Computed values

Li3BrI2 (Imm2) was studied in r²SCAN, where its CBM effective mass equals 0.38 m₀.

PtPdCs4Te4 (C2/m) was studied in TM, where its CBM effective mass equals 0.73 m₀.